DFT results

Calculations on a bismuth dopant on a tungsten site in hP12-WB₂ (x_Bi = 6.25%) with HSE06 hybrid DFT yield a density of states within about 0.4 eV of the Fermi level of 0.227 states/eV per atom.

Calculations on a neutral silver self-interstitial in Ag₇Cu₂ (C2/m, #12) (36-atom supercell) with r²SCAN+SOC yield a density of states within about 0.4 eV of the Fermi level of 0.243 states/eV per atom.

With HSE06 hybrid DFT, we obtain for the (100) surface of In3Ga2P5 (I-4m2) (4.0 Å film) a calculated smallest direct gap of 2.234 eV.

Calculations on the Ta₃W₄Cr (110) surface (P4/mmm, #123) (8.9 Å slab) with DFT (PBEsol) yield a surface energy of 3.15 J/m².

With HSE06 hybrid DFT, we obtain for the La₂Ru₂Al (100) surface (Immm, #71) (8.0 Å slab) a work function of 3.11 eV.

With HSE06 hybrid DFT, we obtain for a bismuth dopant on a tellurium site (next to 1 La, 3 Na and 2 Sb) in Na₂LaSbTe₄ (P2/m, #10) (1 in every 16 substituted) a calculated widest gap near the Fermi level of 0.837 eV, a calculated gap between filled and empty levels of 0.358 eV, a net spin moment of the cell of 1 μB and a largest spin moment on one atom of 0.351 μB.

With r2SCAN meta-GGA, we obtain for the (100) surface of Cu2MnSiS4 (I-42m) (7.9 Å film) a surface energy of 1.07 J/m².

With TASK, we obtain for MgAu₄CuAl₂ (R3̄m, #166) (remark: doubtful) a density of states within about 0.4 eV of the Fermi level of 0.233 states/eV per atom.

With OFR2, we obtain for a neutral Bi interstitial in PdSn6Bi2 (P31m) (27-atom cell, from the pure elements) (remark: doubtful: it includes the strain energy of another functional's geometry) a formation energy of 0.72 eV.

Calculations on the Fe₈Ir (100) surface (I4/mmm, #139) (8.5 Å slab) with r2SCAN meta-GGA yield a mean distance to the nearest neighbour of 2.456 Å, a distance between the film's outermost nuclei of 7.180 Å and a shortest distance between two atoms of 2.401 Å.

Calculations on Co₈Ge (I4/mmm, #139) with PBEsol+DMFT yield a largest lasting moment of a d shell in the paramagnet of 0.745 μB and a largest instantaneous moment of a d shell of 1.591 μB.

Calculations on Ba2Au3 (R-3m) with DFT (PBEsol) (remark: without LO-TO splitting) yield a highest zone-center phonon frequency of 119 cm⁻¹.

With r2SCAN meta-GGA, we obtain for a titanium dopant on a molybdenum site (site 1 of 4) in NbMo₇ (P4/mmm, #123) (1 in every 28 substituted) a substitution energy of -0.68 eV.

With optB86b-vdW, we obtain for the (101) surface of TiBi2 (I4/mcm) (8.9 Å film) a density of states within about 0.2 eV of the Fermi level of 0.792 states/eV per atom.

Calculations on Ti₄FeZn (P4/mmm, #123) with HSE06 hybrid DFT yield a density of states within about 0.2 eV of the Fermi level of 0.452 states/eV per atom.

Calculations on the Rb₂PdF₃Cl (110) surface (Amm2, #38) (8.9 Å slab) with r2SCAN meta-GGA yield a surface energy of 0.28 J/m².